{"compound": "Cr2W5", "space_group": "C2/m", "system": "+1.2% equibiaxial strain in (010)", "method": "DFT (r2SCAN)", "electronic density of states near the Fermi level (within about 0.2 eV) [states/eV per atom]": 0.473, "strain energy [meV atom⁻¹]": 7.511, "average in-plane normal stress (+ tensile, − compressive) [GPa]": 6.755}